Simulation summary

Crystal & Space group & System & Theory & Result & experimental value \\
\hline
zircon-type lutetium vanadate & I4_1/amd & - & DFT (r2SCAN) & mass per unit volume 6.26 g cm⁻³; energy relative to the most stable decomposition products -207 meV atom⁻¹; atomization energy per atom 6.61 eV/atom & density = 6.266 g/cm³ (zircon-type, single crystal, 296 K, X-ray density, single-crystal X-ray diffraction) \\
trigonal SrMg2Sb2 & P-3m1 & temperature: 300 & DFT (r2SCAN) & r2SCAN-BTE phonon thermal conductivity at 300 K, maximised over all directions 7.80 W/(m·K); isotope-pure κ_ph at T = 300 K, averaged over directions (BTE, r2SCAN) 7.68 W/(m·K); four-phonon (4ph) share of scattering among the phonons responsible for heat transport at 300 K from the Peierls–Boltzmann equation in r2SCAN 11.8 %; κ-weighted median phonon MFP (r2SCAN, BTE, 300 K) 45.1 nm; lattice thermal conductivity along the a axis at 300 K from the Boltzmann transport equation with r2SCAN 7.80 W/(m·K); lattice thermal cond. κ_latt ∥ b (T = 300 K, r2SCAN, Boltzmann eq.) 7.80 W/(m·K) & - \\